r2SCAN meta-GGA predicts that stannite-type CdCu2SnTe4 (+3% uniaxial strain along [100]) has a unit-cell parameter c of 12.24 Å, a calculated density of 5.913 g/cm3, an average nearest-neighbor distance of 2.652 Å, a smallest first-neighbour distance of tellurium of 2.592 Å, a first-shell Te bond distance (max.) of 2.851 Å and an average Poisson strain of -1.092 %. Experiment gives unstrained CdCu2SnTe4 (stannite, I-42m) a density of 6.127 g/cm³ (300 K, X-ray). Experiment gives unstrained CdCu2SnTe4 (tetragonal, I-42m) a = 6.198, c = 12.256 Å.